HSE06+D3 run on O15 Pb16 Te1 (Cm, #8) finished: formation energy = -0.9 eV per atom
DFT (r2SCAN) run on Ag2 Hg1 Se4 Si1 (P1, #1) finished: formation energy = -0.3 eV per atom